Simulation summary

r2SCAN+rVV10 gives an N atom (in C2H6N; bonded to 2 C, and to 2 W of the surface) of the adsorbed product of the step Hf(NMe2)4 → Hf(NMe2)3* + NMe2* on W(110) with half a monolayer of O adsorbed at three-fold hollows in a (2×1) pattern (adsorbate coverage of 0.88 per nm²) (remark: the product may have lower forms) a d_min(N–C) of 1.46 Å, a maximum bond distance r_max(N–C) of 1.48 Å, a min. N-W bond length (to surface) of 2.15 Å, a max. N-W bond length (adsorbate-substrate) of 2.23 Å and a z coordinate relative to the highest non-hydrogen atom of the slab without adsorbate of 0.7 Å. r2SCAN+rVV10 gives the etch step (*Si)2SiBr2 + Br2(g) → (*Si)SiBr3 + *SiBr (Br2 breaking the Si-Si back bond; once the site has reacted with 1 Br2) on Si(100)-(2×1):Br with one Br on each dimer atom (1.18 nm² surface cell) (remark: includes the strain of a crowded layer; one ligand starts as a bridge to another atom) a zero-point energy change upon adsorption prior to reaction of 0.01 eV. RPBE//rev-vdW-DF2 predicts that the surface reaction BH3_ads → BH2_ads + H_ads on Mo(321) with 3.0 × 10¹⁴ cm⁻² of preadsorbed (CH3)3CN (surface cell area 1.67 nm²) (remark: the layer has a lower arrangement that the search missed; counts from the reactant's rearranged layer; the search may have missed a lower arrangement of the layer; any barrier to entering the layer is left out) has an apparent activation energy relative to the gas-phase reactant of -2.33 eV. LAK on r2SCAN geometries gives a Zn atom (bonded to 5 O; to 4 O without the defect; 4.00 Å from the defect) at an O vacancy (charge 0; the missing O was bonded to 1 Ga and 3 Zn; nearest metals Ga at 1.6 Å, Zn at 1.7 Å, Zn at 1.9 Å, Zn at 2.4 Å and Zn at 3.4 Å) in amorphous In-Ga-Zn oxide (In:Ga:Zn = 2:1:3) (remark: such values missed their lab check; a learned potential made the glass; the sign means little, as η is near 1) a C_Q(⁶⁷Zn) of -8.9 MHz. rev-vdW-DF2 gives CH4 adsorbed on Si-terminated IrSi(011) (axes b < a < c) precovered with 8.9 CH3 per nm² (surface cell area 1.57 nm²) (remark: the layer rearranges into a lower form than its reference) a C-H bond length of the adsorbed species of 1.10 Å. HSE06-D3(BJ)//r2SCAN+rVV10 gives the ligand transfer F* + SOCl2 → Cl* + SOFCl, which hands Cl to a top Mg atom (originally bonded to 5 F) on (110) facet of MgF2 (1.58 nm² surface cell) (remark: r2SCAN+rVV10 missed its lab check on barriers; a lower path may exist) an activation energy from the adsorbed state of 1.25 eV, an ETS − E_separated reactants of 0.15 eV and a reverse reaction barrier with the products still adsorbed of 0.14 eV. hybrid DFT (HSE06) gives the Ga_Si substitutional defect near the Si3N4/Al0.25Ga0.75N interface, polar-face model (0.8 Å into the amorphous Si3N4 from interface 2, the N face, (000-1), of Al0.25Ga0.75N against Si3N4, at a site bonded to 4 N) (remark: one site in one model) a total spin moment in charge state -1 of 0.00 μB, a length of the shortest bond formed by the Ga atom, with N, charge state -1 of 1.842 Å and an atomic charge of Ga in the intrinsic atomic orbital basis, charge state -1 of 0.81 e. LAK on r2SCAN geometries predicts that the F-43m GaP host with selenium incorporated at 3.12% of the phosphorus lattice positions (7.7×10²⁰ cm⁻³) (without spin-orbit coupling, periodic arrangement of neutral dopant atoms, undoped bulk r2SCAN cell dimensions) (remark: not checked against measurements; the sampled k-points may miss some valleys) has a Fermi level position above the CBM of 0.219 eV. PBE0-D3(BJ)/SMD//B3LYP-D4 predicts that rupture of the silicon–oxygen bond of the low-k organosilicate model compound Si(CH3)F2-OSiH3 by H3PO4 in an aqueous medium (3 additional explicit water molecules, 1 M etchant, associative mechanism) (remark: this method missed its lab check) has a largest free energy barrier at 25 °C measured from the reactants or any preceding minimum of 62.2 kJ mol⁻¹ and a base-10 logarithm of the per-bond Eyring rate in s⁻¹ at 25 °C and an etchant concentration of 1 mol L⁻¹ of 1.9. optB88-vdW on rev-vdW-DF2 geometries gives an ordered monolayer of the carboxylic acid C7H6O2 (R-COOH → RCOO* + ½ H2, R = phenyl) on Au(111) (clean surface) (areal density 3.43 nm⁻², 1-molecule supercell) (remark: this kind of calculation missed its lab check; such changes were mostly too negative; noisy by about 0.05 eV; without the herringbone reconstruction) a work function shift relative to the uncoated surface of -0.96 eV. LAK on r2SCAN geometries predicts that a Ga atom (bonded to 5 O at 1.87 to 2.23 Å) in amorphous gallium-zinc oxide (5:1 Ga:Zn) (defect-free, melt-quenched sample 6) (remark: such values missed their lab check; a learned potential made the glass) has a NQCC C_Q for Ga-71 of -11.5 MHz. r2SCAN+rVV10 predicts that monolayer boron phosphide on a polar monolayer of α-In2Se3-type Ga2Se3 (2×2 on √3×√3 cells, rotated by 30°, the polar layer strained to fit, the polar layer's dipole towards boron phosphide, which lies on its fourfold side) (remark: not checked against measurements) has an interlayer binding energy Eb of 13.90 meV/Å^2, a vertical separation between the closest atomic planes of neighboring layers of 3.730 Å, an electric potential of the vacuum above relative to the vacuum below of 1.390 V and an electron transfer from the polar layer to boron phosphide of -3.41 ×10¹² cm⁻². HSE06 on r2SCAN geometries gives an O atom (bonded to 2 Ga and 1 Zn; 3.15 Å from the defect) at an O vacancy with one H 3.5 Å away (charge -1; as H on metal; the missing O was bonded to 1 In and 3 Zn; the metals nearest to the vacant site are In at 1.6 Å, In at 1.8 Å, Zn at 2.0 Å, Zn at 3.6 Å and In at 3.9 Å) in a-InGaZnO4 cooled at a rate of 270 × 10¹² K/s (remark: such values missed their lab check; a learned potential made the glass; metals trap two of the electrons, and in HSE06 such forms are almost never as stable as charge +1; includes a lasting rearrangement of the glass) a C_Q(¹⁷O) of 5.79 MHz. PBEsol on r2SCAN geometries gives interstitial rhodium (Rh_i) diffusion in TiB2 (P6/mmm) (remark: not checked against measurements) an activation energy for migration within the (001) plane of 0.83 eV, a barrier to long-range 3D migration of 2.23 eV, an energy cost of the true interstitial over the most stable form, where it replaces a host atom on its site of 0.50 eV and a direct interstitial hopping barrier (no intermediate substitutional configuration) of 0.33 eV. B3LYP-D4/C-PCM gives intermediate 1 in the cleavage of the Si-Si bond of Si(SiH3)2(OH)-SiH3, a cluster model of silicon, by OH⁻ in water (no further explicit waters, etchant at 1 mol/L, associative path; at this point: adduct) a r(Si–Si_leaving) of 2.360 Å. DFT-LDA gives tetragonal (P42/nmc) HfO2 with Al on 3.12% of the cation sites, Sc on 3.12% of the cation sites and compensating vacancies on 1.56% of the O sites (stress-free, one quasi-random Hf30AlScO63 cell) (remark: not checked against measurements; the tetragonal cell is distorted, and is tetragonal only on average) a one third of the trace of the optical dielectric tensor of 5.08. PBEsol on HSE06 geometries predicts that the point defect Pt_Ti in rutile TiO2 (charge +2, spin 1, about C1 symmetry, nucleus: Pt with 6 O at 1.91 to 1.97 Å, part of the defect, 1.91 Å from the atom with the most spin) (remark: transition-metal guests' couplings missed their lab check; the orbital term is left out, and may be large) has an anisotropic ¹⁹⁵Pt hyperfine coupling constant b (A∥ = a + 2b) of 67.3 MHz. r2SCAN on r2SCAN+rVV10 geometries gives a free-standing (101) film of 6 cation layers cut from tetragonal (P42/nmc) HfO2 (indexed on a 3.6 × 3.6 × 5.2 Å cell, with 2 H2O taken up on each face, doped with 2 N for O and 1 O vacancy per 45 Å² cell, dopants in the second cation layer at the face with the lower vacuum level before doping) (remark: not checked against measurements; includes the doped film's leaving its phase) a solution energy with NH3 consumed and H2O released of 2.607 eV per N. r2SCAN+rVV10 gives the band of the rock of CH3 bonded to N (the 2nd highest in wavenumber of 3 such; one mode per cell) at the reacting site before the step SiMe3* → SiMe2* + Me* (earlier: SiMe3(NMe2) dissociates at its bond to NMe2) on bare (0001)-oriented Ru (cell area 1.0 nm²) (remark: not checked against measurements) an absolute IR intensity A per cell (E-field perpendicular to the surface) of 0.0 km/mol. hybrid DFT (HSE06) predicts that a N_O-N_O pair in zircon-type ZrSiO4 (charge +1, spin 1/2, about C1 symmetry, nucleus: N with 1 N at 1.36 Å, 1 Si at 1.77 Å and 2 Zr at 2.25 to 2.43 Å, part of the defect, 1.36 Å from the atom with the most spin) (remark: a lower, rearranged state exists) has a site-projected net spin of p character (PAW sphere) of 0.151 electrons. HSE06 on r2SCAN geometries gives an O atom (bonded to 4 In; 3.14 Å from the defect) at an O vacancy with one H 2.5 Å away (charge -1; as H on metal; the missing O was bonded to 3 In; the metals nearest to the vacant site are In at 1.7 Å, In at 2.0 Å, In at 2.5 Å, In at 3.3 Å and In at 4.0 Å) in In2O3 with an amorphous structure (remark: such values missed their lab check; a learned potential made the glass; it may ionize in a larger cell; metals trap two of the electrons, and in HSE06 such forms are almost never as stable as charge +1) a C_Q(¹⁷O) of 1.64 MHz. r2SCAN-D4//ωB97X-D3(BJ) predicts that the reactant complex of the gas-phase abstraction Ir(EtCp)(CO)2 + O → Ir(cyclo[C(CHCH3)CHCHCHCH])(CO)2 + OH (S = 1) (remark: not checked against measurements) has a H − H(separated reactants) at 298 K of -78.2 kJ mol⁻¹. HSE06 (relaxed in HSE06) gives F_O in amorphous Ga-Zn oxide (Ga:Zn = 2:1) (O site, originally CN = 3 with r(O–Ga) = 1.80, 1.84 Å and r(O–Zn) = 2.13 Å) (remark: a learned potential made the glass; not checked against measurements; one site in one model; one of its charges may have a lower form; the ion has left its site, so it's more like an interstitial near a neutral vacancy) a transition level (1+/1−) below Ec of -0.15 eV. DFT (r2SCAN) gives an O vacancy near the interface of HfO2/SiO2 on Si(110) (Si-coordinated site (CN = 2) in a-SiO2, d = 0.2 Å from interface 1, upper Si(110) face in contact with SiO2) (remark: one site in one model; shallow levels aren't counted) a stable charge state throughout the Si band gap of 0.00 e.